Calculated properties

At the HSE06 level, a threefold-coordinated Ga atom with one dangling bond and three N neighbours, near the interface between SiO2 and GaN(1-100) (0.7 Å into the GaN from interface 2, total charge +1, reaction: Ga-H + H on an anion → bare Ga + H2) (remark: one path at one site in one model; the reactants have a lower arrangement; not checked against measurements) shows an energy of the initial state relative to the neutral dangling bond alone, H2 in the gas and a hole at the valence edge of GaN of -2.60 eV.